We ran vdW-DF-C09 on C$_4$MoV$_3$ (space group Pmm2, No. 25) and found that its cell volume per atom is 12 Å3/atom.

When LiAgTe (space group Cmme) is calculated with HSE06, the ρ is 4.856 g/cm^3, the ⟨d$_{NN}$⟩ is 2.705 Å, the lattice parameter along the a axis is 6.519 Å, the b-axis lattice constant is 7.427 Å, the c is 6.848 Å and the average distance from the Te site to its 6 nearest neighbors is 2.755 Å.